DFT results

Q: What does r²SCAN+rVV10 give for a surface Cl atom (bonded to Cl and Ti; 0.1 Å above the adsorbate-free surface's top heavy atom) beside reacted F2 (split into 2 × F (on Ti)) on chlorinated rutile TiO2(110), with 2.6 terminal Cl and 2.6 bridging Cl per nm² (adsorption density 0.87 nm⁻²) (remark: other products may be lower)?
A: The length of the Cl–Cl bond is 2.11 angstrom and the interatomic distance between bonded Cl and Ti atoms is 2.76 angstrom.